{"compound": "Ag2SnSeS2", "space_group": "#36", "system": "F replacing Se, in the growth regime where the defect forms most readily", "method": "r2SCAN+rVV10 with HSE06 band edges", "E_form (EF at midgap) [eV]": 1.41}